## substitutional Ge_(1−x)Sb_x (Fd-3m, x = 3.12%, [Sb] = 1.4×10²¹ cm⁻³), periodic array of neutral dopants, at the undoped r2SCAN lattice, no spin-orbit coupling, conduction band edge taken at L
r2SCAN meta-GGA results
remark: the same calculation in HSE06 missed its lab check; the band edge that is followed isn't the host's outermost in this method
theoretical change in the gap between the host-like VBM and CBM on doping: 0.008 eV

## In-doped Si₃Ge (P-4m2, 0.694% of Si sites substituted, 2.5×10²⁰ cm⁻³), ordered alloy, periodic array of neutral dopants, site beside 2 Si and 2 Ge, at the undoped r2SCAN lattice, site symmetry mm2, no spin-orbit coupling
TASK on r2SCAN geometries results
remark: the same calculation in HSE06 missed its lab check; another form is close in energy, and other methods may prefer it
theoretical change in the gap between the host-like VBM and CBM on doping: -0.085 eV